{"formula": "ZrTi2N2O", "sg": "I4mm", "xc": "r²SCAN", "density of states within about 0.2 eV of the Fermi level [states/eV per atom]": 0.486}